Computed values

Task: estimate the PET-OMat-S (machine-learned potential) result for CsY2Br7 (Cmmm).
Answer: V/N 37.2 Å³ per atom